| compound | symmetry | system | functional | remark | result |
|---|---|---|---|---|---|
| orthorhombic HfMoN2(100) surface | Pnma, orthorhombic | 8.1 Å thick layer | r2SCAN | doubtful: the cell's symmetry or starting geometry may have kept it from a lower structure | surface energy 3.23 J m⁻² |
| monoclinic SrCF | C2/m, monoclinic | Si_{C} center, site fraction 1/8 | DD-r2SCANH | - | calculated largest eigenvalue gap in the neighborhood of the Fermi level 4.821 eV; calculated energy gap between occupied and unoccupied states 4.821 eV |
| orthorhombic Fe2NiB | Pnma, orthorhombic | - | PBEsol | - | volume per atom 9.3 Å³ per atom |
| AuAgC4N4 | P2/c | Cu substituting for Ag, 1 in 4 | HSE06 | - | calculated largest eigenvalue gap in the neighborhood of the Fermi level 3.225 eV; calculated energy gap between occupied and unoccupied states 3.225 eV |